[r²SCAN] SrFeO4 [I41/a], bands: r2scan: energy width W of the d bands nearest the Fermi level = 0.78 eV, maximum hopping amplitude t_max of the frontier d bands = 0.089 eV, frontier d-level spread = 0.05 eV